When the band of the skeletal bend at CH bonded to two C and Hf (mixed with the bend of CH bonded to two C and Hf; skeletal bend at Hf bonded to five C and three O; the higher in wavenumber of 2 such; 2 modes per cell) at the reacting site before the step O-Hf(C5H5)(OH)2* + H2O → O-Hf(OH)3* + CpH (earlier: HfCp(NMe2)3 binds at O-H and loses NMe2 as HNMe2, then H2O replaces the grafted group's NMe2 with OH, releasing HNMe2 (twice)) on α-cristobalite SiO2(101) with 4.9 single silanols per nm² (1.6 nm² cell) is calculated with r2SCAN+rVV10 (remark: not checked against measurements), the integrated IR absorption intensity per cell, polarised along the surface normal is 0.4 km/mol.